First-principles data

PET-OMAD-S (machine-learned potential) run on SrAgSi [I-4m2], neutral Si-on-Ag antisite, 30-atom cell, from the pure elements finished: formation energy = -0.78 eV
PET-OMat-S (machine-learned potential) run on Ca2PtAu [Fm-3m], neutral Au on the Pt site (Au_Pt), 32-atom cell, μi = μi(pure element) finished: formation energy = 0.17 eV
DFT (r2SCAN) run on Nb15In [Pm-3m], neutral Nb vacancy (site 2 of 4), 32-atom cell, Nb-rich finished: formation energy = 2.58 eV
hybrid DFT (HSE06) run on YPt9Ga2 [P4/mmm], neutral H interstitial defect (H_i), 24-atom cell, μi = μi(pure element) (remark: doubtful: it includes the strain energy of another functional's geometry) finished: formation energy = 0.00 eV